Simulation summary

silanol-terminated SiO$_2$(101) in the α-cristobalite structure, α$_{OH}$ = 4.9 OH/nm² (single silanols only), reaction O-SiPh(OMe)2* + H2O → O-SiPh(OH)(OMe)* + MeOH (co-reactant's ligand exchange; following O-H* + SiPh(OMe)3 → O-SiPh(OMe)2* + MeOH; the grafted Si is bonded to one O of the surface), 1.63 nm² slab cell / transition-state theory on rev-vdW-DF2//r²SCAN+rVV10 (remark: r2SCAN+rVV10 missed its lab check on barriers; a higher saddle may lie on the way) / common logarithm of the rate constant in s⁻¹ for the adsorbed reactant to cross the barrier at 300 °C: 1.4 / common logarithm of the rate constant in s⁻¹ for the adsorbed reactant to cross the barrier at 400 °C: 2.8